With PBEsol on HSE06 geometries, we obtain for substitutional phosphorus on the silicon site neighboring a silicon vacancy in 3C-SiC (3C polytype, charge -1, spin 1, about Cs symmetry, nucleus: Si with 4 C at 1.83 to 1.91 Å, 1.83 Å from the atom with the most spin, mean of 2 alike) (remark: the isotropic part lacks core polarization) an isotropic HFCC of ²⁹Si of 8.55 MHz and a ²⁹Si anisotropic hyperfine parameter b (with A∥ = a + 2b) of -0.37 MHz.
Calculations on substitutional tellurium neighboring substitutional tellurium in diamond cubic Si (Fd-3m) (charge +1, spin 1/2, about C3v symmetry, nucleus: Si with 3 Si at 2.33 to 2.34 Å and 1 Te at 2.57 Å, with the most spin, mean of 3 alike) with HSE06 (remark: probably depends on the cell's size; the isotropic part lacks core polarization) yield an isotropic HFCC of ²⁹Si of -11.4 MHz and a ²⁹Si anisotropic hyperfine parameter b (with A∥ = a + 2b) of -9.27 MHz.